Calculated properties

Pt at the Cu(111)/β-Si₃N₄(0001) coincidence interface, most stable site, one solute atom per 0.50 nm², matched at 9:1 surface cells, rotated by 0°, Si3N4 strained by -0.3% and -0.3% by r²SCAN (remark: an idealized interface, with no sites tried inside the Si3N4) → minimum Pt-Cu distance from the solute 2.46 angstrom, net atomic charge of the Pt solute (Bader) -0.71 e, V_Vor(Pt solute) 13.0 Å^3
Pt at the coincidence boundary between Cu (111) and Ru (0001), most stable site, one solute atom per 0.72 nm², matched at 13:12 surface cells, rotated by 16.1°, Ru strained by -2.7% and -2.7% by r²SCAN (remark: an idealized interface, with no sites tried inside the Ru) → minimum Pt-Cu distance from the solute 2.55 angstrom, net atomic charge of the Pt solute (Bader) -0.74 e, V_Vor(Pt solute) 12.1 Å^3